First-principles data

Compound	Space group	System	Method	Remark	Result
Pt2PdGa	Fmmm	-	DFT-PBEsol	-	E_f -0.5 eV atom⁻¹
TiNbSi	I4mm, No. 107	-	DFT-PBEsol	-	minimum optical phonon frequency ω_min at the Γ point (imaginary modes negative) 228.2 cm⁻¹; phonon resistivity ρph perpendicular to c at room temperature 47.53 μΩ-cm; phonon contribution to the c-axis resistivity at room temperature 28.25 μΩ-cm; electron-phonon coupling strength λ 0.488; electronic MFP λe (T = 300 K) 3.248 nm
CdHg2Zn2S5	I-4m2, No. 119	-	DFT-r2SCAN	-	direction-averaged hole mass mh (harmonic mean) 0.279 m₀
Cu8SnSi	P4/m	-	DFT-r2SCAN	-	crystallographic density Dx 8.689 g/cc; avg. NN distance rNN 2.495 angstrom; unit cell dimension a 5.790 angstrom; lattice parameter c 3.734 angstrom; mean bond length at the Si site for 12-fold coordination 2.543 angstrom; mean bond length at the Sn site for 12-fold coordination 2.682 angstrom
Mo2Cr3Fe	R-3m, No. 166	+3% uniaxial deformation along [11-20], cell otherwise fixed	DFT-HSE06	-	DOS within ~0.2 eV of EF 0.700 states/eV per atom; E_strained − E_unstrained 14.96 meV per atom; σ (uniaxial, tension positive) 12.54 GPa
ordered BeS0.5Te0.5	I-42d, No. 122	+1.2% isotropic strain within the (001) plane	DFT-PBEsol	-	E_strained − E_unstrained 2.044 meV per atom; average in-plane stress (σxx + σyy)/2 (tensile > 0) 1.514 GPa
Ga2Se2S	Cm	-	HSE06+D3(BJ)	-	calculated band gap 1.9 eV
GeBiSe3	R-3, No. 148	-	MACE-MPA-0+D3(BJ) (machine-learned potential)	-	E_f -0.4 eV atom⁻¹
ZnTiO3	Pnma, No. 62	constrained to the ZnZrO3 lattice	DFT-r2SCAN	-	minimum optical phonon frequency ω_min at the Γ point (imaginary modes negative) -249.8 cm⁻¹; mean long-wavelength refractive index 2.522
GaAl5As6	Pmm2, No. 25	-	DFT-r2SCAN	-	unit cell dimension a 4.016 angstrom; unit-cell parameter b 12.05 angstrom; lattice parameter c 5.668 angstrom; crystallographic density Dx 3.962 g/cc; avg. NN distance rNN 2.457 angstrom
MgCdSn2P4	I-4, No. 82	-	DFT-r2SCAN	-	direction-averaged hole mass mh (harmonic mean) 0.266 m₀; maximum zone-centre vibrational frequency of the computational cell 362.8 cm⁻¹; ΔE_mix vs. I-42d CdSnP2 and I-42d MgSnP2 -0.684 meV per atom
N	Cmcm, No. 63	+1.5% strain applied along the [010] axis	HSE06+D3	doubtful: two programs disagree under rev-vdW-DF2	average volume per atom 21 A^3/atom
Sn2TiTe6	R-3	-	DFT-r2SCAN	-	calculated band gap 0.0 eV
NaAgAl2S4	I-4, No. 82	-	DFT-PBEsol	-	static εr 7
LaCoO3	Imma, No. 74	constrained to the LaAlO3 lattice	HISS	-	maximum local spin moment 0.031 Bohr magnetons
LaPbO2Br	I4mm, No. 107	-	DFT-r2SCAN	-	static εr 17
MgIn2	R32, No. 155	-	PET-OMAD-S (machine-learned potential)	-	average volume per atom 24 A^3/atom
Cu2HgSiSe4	I-42m	-	PET-OMAD-S (machine-learned potential)	-	Hill shear modulus 22.93 GPa; E_Hill 61.74 GPa; elastic stiffness constant C11 87.83 GPa; elastic stiffness constant C12 59.80 GPa; elastic stiffness constant C13 57.77 GPa; elastic stiffness constant C33 77.60 GPa
CrFe4Pd	F-43m, No. 216	-	DFT-PBEsol	doubtful	DOS within ~0.2 eV of EF 0.742 states/eV per atom; spin polarization ratio near the Fermi energy -6.25 %; Hill shear modulus 115.4 GPa; E_Hill 286.9 GPa; elastic stiffness constant C11 314.6 GPa; elastic stiffness constant C12 121.7 GPa
MgZr2Rh	P4mm, No. 99	-	DFT-HSE06	-	average volume per atom 20 A^3/atom
ZnLuGaSe2STe	P1, No. 1	-	DFT-r2SCAN	-	average volume per atom 27 A^3/atom
Ta4CN3	Pmm2, No. 25	-	DFT-PBEsol	without LO-TO splitting	top zone-centre optical mode 675 cm⁻¹
SrAuSb	Amm2	-	DFT (LDA)	-	calculated band gap 0.0 eV
alpha-B	R-3m	at 2.5 GPa	PET-OMAD-S (machine-learned potential)	without LO-TO splitting	top zone-centre optical mode 1158 cm⁻¹
Li6S2Se	I4/mmm	-0.75% biaxial strain in the (001) plane	DFT-r2SCAN	-	E_strained − E_unstrained 0.526 meV per atom; average in-plane stress (σxx + σyy)/2 (tensile > 0) -0.703 GPa
BSeF	P3m1, No. 156	-	HSE06+D3(BJ)	doubtful	direction-averaged hole mass mh (harmonic mean) 0.327 m₀
TlSe-type In0.5Ga0.5Te	-	+2% (110) biaxial strain, out-of-plane dimension fixed	DFT-r2SCAN	-	avg. NN distance rNN 2.862 angstrom; shortest bond length from In to its first coordination sphere 3.460 angstrom; maximum first-shell In–neighbour separation r_max 3.670 angstrom
ZrNbW2C2	Pm, No. 6	-	DFT-PBEsol	without LO-TO splitting	top zone-centre optical mode 683 cm⁻¹
Hf2Co	P-3m1, No. 164	-	MS1	-	E_f 0.0 eV atom⁻¹
akimotoite (MgSiO3)	R-3	+4.5% uniaxial strain along [0001]	DFT-r2SCAN	-	E_strained − E_unstrained 18.22 meV per atom; σ (uniaxial, tension positive) 14.90 GPa
MgHgC4N4S4	I-4, No. 82	constrained to the CdHgC4N4S4 lattice	DFT-PBEsol	-	static εr 5
In3GaSb4Se4	Cm	-	DSH	-	calculated band gap 1.6 eV